First-principles data

At the rev-vdW-DF2 level, the band of the symmetric C-H stretch of CH3 bonded to O (2 modes per cell) at the reacting site after the step O-Hf(OMe)3* → O-HfH(OMe)2* + H2C=O (earlier: Hf(OMe)4 monomer binds at O-H and loses OMe as MeOH) on OH-terminated α-cristobalite SiO2(101) with 4.9 single Si-OH groups per nm² (lateral cell size 1.6 nm²) (remark: the product may have lower forms) shows a ⟨d⟩ of the stretching bonds of 1.103 angstrom.
At the DFT-PBEsol level, the band of the O-H stretch of OH bonded to Ga (one mode per cell) at the reacting site before the step O-Si(SiCl3)Cl2* + H2O → O-Si(SiCl3)Cl(OH)* + HCl (earlier: Si2Cl6 binds at O-H and loses Cl as HCl; SiCl3 = trichlorosilyl) on amorphous InGaZnO4 with 6.9 OH per nm² (1.2 nm² cell) (remark: one small patch, and a learned potential made the glass) shows a ⟨d⟩ of the stretching bonds of 0.973 angstrom.
According to r2SCAN+rVV10, the band of the symmetric Ru-Mo stretch of Mo bonded to three Cl and four Ru (mixed with the motion of the slab's own bonds; Mo-Cl stretch of Cl bonded to Mo and Ru; one mode per cell) at the reacting site after the step MoCl4* → MoCl3* + Cl* (earlier: MoCl5 dissociates at its bond to Cl) on bare Ru(0001) surface (lateral cell size 1.0 nm²) (remark: the product may have lower forms) has a ⟨d⟩ of the stretching bonds of 2.225 angstrom, a Cartesian force constant of the bonded pair projected onto the bond axis of 12.9 eV/Å² and a contribution of the assigned motion to the band of 57 %.
At the DFT-PBEsol level, the band of the C-C stretch of CH2 bonded to C and Si (mixed with the rock of CH3 bonded to C; C-C stretch of CH3 bonded to C; one mode per cell) at the reacting site after the step Si-H* + Si(nPr)(OMe)3 → Si-Si(nPr)(OMe)2* + MeOH on H-terminated Si(100)-(2×1) (one H per dimer atom) (lateral cell size 1.2 nm²) (remark: the product may have lower forms) shows a ⟨d⟩ of the stretching bonds of 1.526 angstrom.
At the rev-vdW-DF2 level, the band of the C-H stretch of CH3 bonded to N (mixed with the antisymmetric C-H stretch of CH3 bonded to N; the higher in wavenumber of 2 such; 2 modes per cell) at the reacting site before the step N-Hf(NH2)(NMe2)2* + NH3 → N-Hf(NH2)2(NMe2)* + HNMe2 (earlier: Hf(NMe2)4 binds at N-H and loses NMe2 as HNMe2, then NH3 replaces the grafted group's NMe2 with NH2, releasing HNMe2) on (0001)-oriented β-Si3N4 with 6.0 NH2 and 6.0 NH surface species per nm² (lateral cell size 1.5 nm²) shows a ⟨d⟩ of the stretching bonds of 1.101 angstrom.
According to r2SCAN+rVV10, the band of the antisymmetric C-H stretch of CH3 bonded to Al (2 modes per cell) at the reacting site after the step AlMe2(OiPr) → AlMe(OiPr)* + Me* on bare Mo(110) (1.1 nm² cell) (remark: the product may have lower forms) has a ⟨d⟩ of the stretching bonds of 1.095 angstrom and a Cartesian force constant of the bonded pair projected onto the bond axis of 29.9 eV/Å².
At the DFT-PBEsol level, the band of the C-H stretch of CH bonded to two C and W (mixed with the C-H stretch of CH bonded to two C and two W; 2 modes per cell) at the reacting site after the step RuCp2 → Ru(C5H5)* + C5H5* on bare W(110) (1.1 nm² cell) (remark: the product may have lower forms) shows a ⟨d⟩ of the stretching bonds of 1.094 angstrom.
According to DFT-PBEsol, the band of the symmetric Ir-O stretch of O bonded to two Ir and Ru (one mode per cell) at the reacting site after the step RuCp2 → Ru(C5H5)* + C5H5* on iridium(111) carrying a quarter monolayer of oxygen in fcc hollows, (2×2) (lateral cell size 1.0 nm²) (remark: the product may have lower forms) has a ⟨d⟩ of the stretching bonds of 2.088 angstrom.